S substituting for Cl (4-fold site) in RbLiCl2 (Cmcm) (1 in 24) was studied in HSE06, where its cell parameter a equals 4.163 Å, its lattice parameter b equals 14.48 Å, its unit-cell edge length c equals 7.285 Å, its mean distance between the dopant and its 2 nearest neighbours equals 2.477 Å and its change in cell volume per atom equals 0.545 %.

Fe-site Si in FeB (Cmcm) (site fraction 1/12) was studied in PBEsol, where its cell parameter a equals 2.871 Å, its lattice parameter b equals 7.270 Å, its unit-cell edge length c equals 2.961 Å, its mean distance between the dopant and its 7 nearest neighbours equals 2.228 Å and its change in cell volume per atom equals -0.019 %.